Computed values

* NbSiC2 (space group P3m1, no. 156): r2SCAN meta-GGA lattice constant a 3.207 Å, lattice constant c 16.46 Å
* Zn2PI, sheet: DFT (PBEsol) lattice constant a 4.021 Å, mean distance to the nearest neighbour 2.393 Å, height between the outermost atoms 3.769 Å, mean distance from I to its 3 nearest neighbours 2.751 Å
* TiMo3CN3 (space group P3m1, no. 156), O incorporated on the C sublattice (O_C), 1 in 4: DFT (PBEsol) lattice constant a 2.849 Å, lattice constant c 11.19 Å, mean distance from the doped site to its 6 nearest neighbours 2.211 Å, change in volume per atom 0.010 %
* ScGaO3 (space group R3c, no. 161), Cd incorporated on the Ga sublattice (Cd_Ga), 1 in 8: DFT (PBE) lattice constant a 5.270 Å, lattice constant c 14.18 Å, mean distance from the doped site to its 6 nearest neighbours 2.289 Å, change in volume per atom 3.166 %
* Mg2Sn (space group P-62m): DFT-LDA lattice constant a 5.606 Å, lattice constant c 4.916 Å, density 4.153 g/cm³, mean distance to the nearest neighbour 3.086 Å, shortest distance between two atoms 3.085 Å [experiment: Mg2Sn (antifluorite, Fm-3m): density 3.53 g/cm³]
* Ge2SiN4 (space group I-42d, no. 122): DFT (PBE) lattice constant a 6.787 Å, lattice constant c 6.659 Å
* In6Te3Se2S (space group P3m1), Cd substituting for In (site 5 of 6), 5.56% Cd: r2SCAN+D3(BJ) lattice constant a 4.160 Å, lattice constant c 25.52 Å, mean distance from the doped site to its 4 nearest neighbours 2.785 Å, change in volume per atom -0.724 %
* HfSiC2 (space group Cm), Nb substituting for Hf (site 1 of 2), under -1.5% of biaxial strain in the (11-20) plane (on the ordered crystal's own axes), 1 in 8: DFT (PBE) lattice constant a 5.685 Å, lattice constant b 3.350 Å, lattice constant c 10.87 Å, mean distance from the doped site to its 4 nearest neighbours 2.048 Å, change in volume per atom -0.600 %